DFT results

hexagonal hafnium diboride [P6/mmm, #191], nickel atom occupying a hafnium lattice site / RPBE on r2SCAN geometries (remark: not checked against measurements; may not be converged with the cell's size) / solution energy of Ni relative to bulk Ni and bulk Hf 4.05 eV
a-SiO$_2$-coated a-InGaZnO$_4$ (model structure 2), added N atom (bonded to 1 Si at 1.68 Å, 1 Zn at 1.91 Å and 1 In at 2.03 Å; 0.6 Å into the amorphous InGaZnO4 from the interface) at an O vacancy with 2 N in place of 2 O beside it (charge 0; 1.3 Å into the amorphous InGaZnO4 from the interface) in a stack / HSE06 ΔSCF (remark: atoms' shifts narrowly missed their lab check; one small model of the interface; includes a wider rearrangement of the stack; atoms move off their sites) / N 1s core-level binding energy referenced to the a-InGaZnO$_4$ VBM (calibrated against one experimental line) 393.86 eV